transition-state theory on ωB97M-V//r²SCAN+rVV10 gives H2 adsorbed on amorphous SiO2 with 4.1 OH per nm², carrying the product of O-H* + RuCpEt(CO)2 → O-Ru(C5H5)(CO)2* + C2H6 (1.45 nm² cell) (remark: not checked against measurements; one patch of a glass that a learned potential made; the precursor's own reaction is doubtful; the slab has a lower form) a log10 of the rate constant of molecular desorption in s⁻¹ (450 °C) of 13.1.
transition-state theory on rev-vdW-DF2//r²SCAN+rVV10 predicts that tricarbonyl(trimethylenemethane)ruthenium adsorbed on a full inhibitor layer of acetic acid (bound by AcOH + OH* → C2H3O2* + H2O; 5.6 per nm²), less one molecule per cell, on model native oxide of Cu: Cu2O(100), bridging OH coverage 5.6 per nm² (1.43 nm² cell) (remark: not checked against measurements; with estimated vibrations) has a log10 of the rate constant of molecular desorption in s⁻¹ (150 °C) of 12.2.
transition-state theory on optB88-vdW//r²SCAN+rVV10 predicts that Mo(CO)6 adsorbed on a full inhibitor layer of butyl(dimethylamino)dimethylsilane (bound by SiMe2(nBu)(NMe2) → SiC8H20N* + ½ H2; 2.0 per nm²), less one molecule per cell, on bare Mo(110) (1.54 nm² cell) (remark: not checked against measurements; with estimated vibrations) has a log10 of the rate constant of molecular desorption in s⁻¹ (150 °C) of 11.6.
transition-state theory on rev-vdW-DF2//r²SCAN+rVV10 gives tricarbonyl(2,3-dimethylbutadiene)ruthenium adsorbed on a full inhibitor layer of 3-hexyne (bound by hexyne → C6H9* + ½ H2; 2.8 per nm²), less one molecule per cell, on pristine TiN(100) (1.78 nm² cell) (remark: not checked against measurements; its electronic state is in doubt; the adsorbed precursor has a lower state, perhaps behind a barrier; with estimated vibrations) a log10 of the rate constant of molecular desorption in s⁻¹ (150 °C) of 11.3.
transition-state theory on rev-vdW-DF2//r²SCAN+rVV10 predicts that tricarbonyl(trimethylenemethane)ruthenium adsorbed on a full inhibitor layer of benzenethiol (bound by PhSH → C6H5* + S* + ½ H2; 1.9 per nm²) on clean (0001) facet of Ru (1.57 nm² cell) (remark: not checked against measurements; it binds more strongly between the inhibitors; rates may be too high at low temperature; with estimated vibrations) has a log10 of the rate constant of molecular desorption in s⁻¹ (150 °C) of 12.6.
transition-state theory on optB88-vdW//r²SCAN+rVV10 gives H2 adsorbed on a full inhibitor layer of acetylacetone (enol) (bound by Hacac + OH* → C5H7O2* + H2O; 3.3 per nm²) on amorphous HfO2 film surface with an areal OH density of 6.7/nm² (1.19 nm² cell) (remark: r2SCAN+rVV10 missed its lab check on layers' densities and losses; one patch of a glass that a learned potential made) a log10 of the rate constant of molecular desorption in s⁻¹ (150 °C) of 12.9.
transition-state theory on optB88-vdW//r²SCAN+rVV10 gives methylsilane adsorbed on Si0.5Ge0.5(100)-(2×1) with the dangling bond of each dimer atom saturated by one H (1.22 nm² cell) (remark: not checked against measurements; one random arrangement of the alloy) a log10 of the rate constant of molecular desorption in s⁻¹ (150 °C) of 12.2, a log10 of the rate constant of molecular desorption in s⁻¹ (250 °C) of 12.7 and a log10 of the rate constant of molecular desorption in s⁻¹ (350 °C) of 13.0.
transition-state theory on r²SCAN+rVV10 gives SiH2I2 adsorbed on a full inhibitor layer of butanethiol (bound by BuSH → C4H9* + S* + ½ H2; 2.7 per nm²) on clean (110) facet of W (1.48 nm² cell) (remark: not checked against measurements; with estimated vibrations) a log10 of the rate constant of molecular desorption in s⁻¹ (250 °C) of 12.5.
transition-state theory on rev-vdW-DF2//r²SCAN+rVV10 gives bis(tert-butylimido)bis(dimethylamido)molybdenum adsorbed on a full inhibitor layer of aniline (bound by aniline + OH* → C6H6N* + H2O; 4.5 per nm²) on amorphous Al2O3 film surface with an areal OH density of 7.2/nm² (1.11 nm² cell) (remark: not checked against measurements; crowded by its periodic images; one patch of a glass that a learned potential made; the slab has a lower form; with estimated vibrations) a log10 of the rate constant of molecular desorption in s⁻¹ (150 °C) of 12.4.
transition-state theory on HSE06-D3(BJ)//r²SCAN+rVV10 predicts that HfCl4 adsorbed on a full inhibitor layer of (dimethylamino)trimethylsilane (bound by SiMe3(NMe2) + H* → SiC3H9* + C2H7N; 2.5 per nm²) on amorphous Si2N2O slab bearing NH2 (1.7 nm⁻²), OH (3.4 nm⁻²) and NH (3.4 nm⁻²) (1.18 nm² cell) (remark: not checked against measurements; one patch of a glass that a learned potential made; the slab has a lower form; with estimated vibrations) has a log10 of the rate constant of molecular desorption in s⁻¹ (150 °C) of 11.0 and a log10 of the rate constant of molecular desorption in s⁻¹ (250 °C) of 12.4.
transition-state theory on HSE06-D3(BJ)//r²SCAN+rVV10 predicts that Mo(CO)6 adsorbed on (0001)-oriented β-Si3N4 surface functionalized with chlorine at 6.0 atoms/nm² and NH at 6.0 groups/nm² (1.50 nm² cell) (remark: not checked against measurements) has a log10 of the rate constant of molecular desorption in s⁻¹ (150 °C) of 12.4.
transition-state theory on r²SCAN+rVV10 gives a full inhibitor layer of pyridine (bound by pyridine → pyridine*) on amorphous Ta2O5 film surface with an areal OH density of 4.7/nm² (1.27 nm² cell, 1.6 molecules per nm²) (remark: this method missed its lab check on layers' densities and losses; one more molecule would fit; one patch of a glass that a learned potential made; the slab has a lower form) a log10 of the rate constant of molecular desorption in s⁻¹ (150 °C) of 3.0, a log10 of the rate constant of molecular desorption in s⁻¹ (250 °C) of 5.7, a log10 of the rate constant of molecular desorption in s⁻¹ (350 °C) of 7.5 and a log10 of the rate constant of molecular desorption in s⁻¹ (450 °C) of 8.8.
transition-state theory on rev-vdW-DF2//r²SCAN+rVV10 gives bis(dimethylamino)dimethylsilane adsorbed on AlN(0001) slab in which three of every four top aluminum atoms carry NH2 and the fourth carries NH3 (1.00 nm² cell) (remark: not checked against measurements; the polar slab has an unscreened field) a log10 of the rate constant of molecular desorption in s⁻¹ (150 °C) of 12.8.
transition-state theory on optB88-vdW//r²SCAN+rVV10 gives tetrakis(dimethylamido)hafnium adsorbed on a full inhibitor layer of methanethiol (bound by MeSH → CH3S* + ½ H2; 6.1 per nm²) on clean (111) facet of Cu (1.48 nm² cell) (remark: not checked against measurements; with estimated vibrations) a log10 of the rate constant of molecular desorption in s⁻¹ (150 °C) of 9.9, a log10 of the rate constant of molecular desorption in s⁻¹ (250 °C) of 11.7 and a log10 of the rate constant of molecular desorption in s⁻¹ (350 °C) of 12.9.
transition-state theory on r²SCAN+rVV10 gives tetrakis(dimethylamido)hafnium adsorbed on a full inhibitor layer of ethanol (bound by EtOH → C2H5O* + ½ H2; 5.4 per nm²) on clean (0001) facet of Co (1.47 nm² cell) (remark: not checked against measurements; with estimated vibrations) a log10 of the rate constant of molecular desorption in s⁻¹ (150 °C) of 12.4.
transition-state theory on rev-vdW-DF2//r²SCAN+rVV10 predicts that H2 adsorbed on a full inhibitor layer of acetic acid (bound by AcOH + OH* → C2H3O2* + H2O; 4.5 per nm²) on hydroxylated monoclinic ZrO2 (-111) surface with a bridging OH density of 4.5 nm⁻² (1.33 nm² cell) (remark: r2SCAN+rVV10 missed its lab check on layers' densities and losses) has a log10 of the rate constant of molecular desorption in s⁻¹ (150 °C) of 12.9.
transition-state theory on r²SCAN+rVV10 predicts that dichlorobis(cyclopentadienyl)hafnium adsorbed on Si(100)-(2×1) with H-Si-Si-H surface dimers (one H per dimer atom) (1.18 nm² cell) (remark: not checked against measurements) has a log10 of the rate constant of molecular desorption in s⁻¹ (150 °C) of 12.2.
transition-state theory on optB88-vdW//r²SCAN+rVV10 predicts that an inhibitor layer of aniline (bound by aniline → aniline*) on clean (111) facet of Pt (1.67 nm² cell, 0.6 molecules per nm²) (remark: r2SCAN+rVV10 missed its lab check on layers' densities and losses) has a log10 of the rate constant of molecular desorption in s⁻¹ (150 °C) of -5.8, a log10 of the rate constant of molecular desorption in s⁻¹ (250 °C) of -0.9, a log10 of the rate constant of molecular desorption in s⁻¹ (350 °C) of 2.4 and a log10 of the rate constant of molecular desorption in s⁻¹ (450 °C) of 4.7.
transition-state theory on r²SCAN+rVV10 gives HfCl4 adsorbed on a full inhibitor layer of aniline (bound by aniline → C6H6N* + ½ H2; 4.3 per nm²) on pristine NiAl(110) (0.92 nm² cell) (remark: not checked against measurements; with estimated vibrations) a log10 of the rate constant of molecular desorption in s⁻¹ (150 °C) of 12.7.